Computed values

* rhombohedral AuAg$_{3}$In (space group R3m), (11-20) face, d$_{slab}$ = 8.9 Å: PBEsol density of states within about 0.2 eV of the Fermi level 0.381 states/eV per atom
* tetragonal ZrAuGe$_{2}$ (space group P4/mmm), neutral zirconium vacancy, relative to the pure elements, supercell of 32 atoms: r2SCAN formation energy 2.42 eV
* RbLi2YCl6 (space group R-3), (11-20) surface, 6.5 Å film: HSE06 calculated smallest direct gap 6.103 eV
* beta-MoGe$_{2}$ (space group I4/mmm), indium dopant on a germanium site, substituted fraction x = 1/18: r²SCAN+D3(BJ) density of states within about 0.4 eV of the Fermi level 0.251 states/eV per atom